Simulation summary

BiLaO3 in Pnma, 600 K by r2SCAN -> Λ_median of heat-carrying phonons 4.8 nm, median phonon group velocity (heat-carrying modes) 1.9 km s⁻¹, median heat-carrier lifetime 3.0 ps
Ba3SeTe2 in P-3m1, 600 K by r2SCAN+rVV10 -> Λ_median of heat-carrying phonons 13 nm, median phonon group velocity (heat-carrying modes) 1.6 km s⁻¹, median heat-carrier lifetime 7.2 ps
FO12Se4Y3 in P63, 300 K by r2SCAN -> Λ_median of heat-carrying phonons 16 nm, median phonon group velocity (heat-carrying modes) 2.1 km s⁻¹, median heat-carrier lifetime 5.5 ps
SbSrZn in C2/m, 600 K by r2SCAN+rVV10 -> Λ_median of heat-carrying phonons 13 nm, median phonon group velocity (heat-carrying modes) 2.0 km s⁻¹, median heat-carrier lifetime 5.2 ps
infinite-layer LaNiO2, 300 K by r2SCAN+U -> Λ_median of heat-carrying phonons 6.9 nm, median phonon group velocity (heat-carrying modes) 3.1 km s⁻¹, median heat-carrier lifetime 3.2 ps
Y2Be2SiO7 in P-421m, at 300 K by r2SCAN -> Λ_median of heat-carrying phonons 70 nm, median phonon group velocity (heat-carrying modes) 4.3 km s⁻¹, median heat-carrier lifetime 14 ps
Tl2Zr3OF12 in R-3m, at 300 K by r2SCAN -> Λ_median of heat-carrying phonons 1.9 nm, median phonon group velocity (heat-carrying modes) 1.2 km s⁻¹, median heat-carrier lifetime 1.4 ps
IrPSb in P21/c, 600 K by r2SCAN -> Λ_median of heat-carrying phonons 83 nm, median phonon group velocity (heat-carrying modes) 2.8 km s⁻¹, median heat-carrier lifetime 28 ps
FMn2O3 in Amm2, 600 K by r2SCAN+U -> Λ_median of heat-carrying phonons 14 nm, median phonon group velocity (heat-carrying modes) 4.4 km s⁻¹, median heat-carrier lifetime 3.2 ps
Ba2MgP2 in Cmc21, at 300 K by r2SCAN+rVV10 -> Λ_median of heat-carrying phonons 37 nm, median phonon group velocity (heat-carrying modes) 2.0 km s⁻¹, median heat-carrier lifetime 18 ps
Co2O3Te in C2/c, 600 K by r2SCAN+U -> Λ_median of heat-carrying phonons 17 nm, median phonon group velocity (heat-carrying modes) 2.4 km s⁻¹, median heat-carrier lifetime 5.9 ps
TaNiS5 in Cmcm, at 600 K by r2SCAN+rVV10 -> Λ_median of heat-carrying phonons 23 nm, median phonon group velocity (heat-carrying modes) 2.7 km s⁻¹, median heat-carrier lifetime 6.0 ps